{"formula": "gaseous HfCp(NMe2)2⁺", "case": "singlet, cation of: (cyclopentadienyl)bis(dimethylamido)hafnium", "xc": "ωB97X-D3(BJ)", "angle between two Hf–N bonds [°]": 111}
{"formula": "α-quartz SiO2", "sg": "P3221", "case": "Mg on Si's site next to N on O's site, charge 0, spin 1/2, about C1 symmetry, nucleus: O with 2 Si at 1.62 to 1.64 Å, 2.71 Å from the atom with the most spin", "xc": "r2SCAN on HSE06 geometries", "¹⁷O quadrupolar coupling constant CQ [MHz]": -5.63, "net spin within the atom's Voronoi cell [electrons]": 0.006}
{"formula": "Cl adsorbed on clean GaAs(110), coverage 13.3 nm⁻²", "case": "in-plane supercell area: 1.35 nm2", "xc": "r2SCAN+rVV10", "remark": "a rebuilt layer, which a real surface needn't reach", "mean net atomic charge (Bader) of added Cl with 1 Ga neighbors [e]": -0.56, "mean length of the Cl-Ga bonds formed by added Cl with Ga coordination number 1 [Å]": 2.147}
{"formula": "m-HfO2", "case": "calcium dopant on a hafnium site paired with the hydrogen interstitial, charge -1, C1 symmetry, local vibrational mode: the 3rd highest of 3, a bend or wag of H across its bond to O", "xc": "r2SCAN meta-GGA", "remark": "may lie within the host's longitudinal optical band", "harmonic vibrational wavenumber [cm^-1]": 835}